At the PET-MAD-S 1.6 (machine-learned potential) level, trigonal Sn₃SSe₃Te₂ [P3m1, no. 156] (P3m1 ordering, 0% unlike pairs) (remark: doubtful: it includes the strain energy of another functional's geometry) shows a configurational energy relative to the ordered P3m1 structure containing 25% unlike pairs of 0.523 meV per atom. At the r2SCAN0 level, trigonal AlGaN₂ [P3m1, no. 156] (P3m1 ordering, 12% unlike pairs) (remark: doubtful: it includes the strain energy of another functional's geometry) shows a configurational energy relative to the ordered P3m1 structure containing 25% unlike pairs of -0.493 meV per atom.